Co4ZnGe6 (space group I-42m)
functional: r2SCAN
g(EF): 0.23 per eV per atom

Lu5Pd2In4 (space group Pbam)
functional: r2SCAN
g(EF): 0.50 per eV per atom

Ti₆PdZn (space group Pm-3, cubic)
functional: r2SCAN
g(EF): 1.00 per eV per atom

MgMoRh6 (space group P4/mmm)
functional: r2SCAN
g(EF): 1.03 per eV per atom

TaRh₂Zn (space group I4/mmm, tetragonal)
functional: r2SCAN
g(EF): 0.68 per eV per atom

PdAuAl4 (space group P4/mmm)
functional: r2SCAN
g(EF): 0.35 per eV per atom

TaV₄Mo₅ (space group P4/mmm, tetragonal)
functional: r2SCAN
g(EF): 0.66 per eV per atom

Y₄GaSe₂S (space group P2/m, monoclinic)
functional: r2SCAN
g(EF): 0.39 per eV per atom